Calculated properties

| compound | system | method | remark | formation energy (against NH3(g) and H2(g)) [eV] |
|---|---|---|---|---|
| NH2 adsorbed on Ru(0001) precovered with 1.3 cod per nm² | 1.59 nm² cell, cod: 1,5-cyclooctadiene | optB88-vdW//rev-vdW-DF2 | the same calculation in rev-vdW-DF2 missed its lab check on clean surfaces | -0.60 |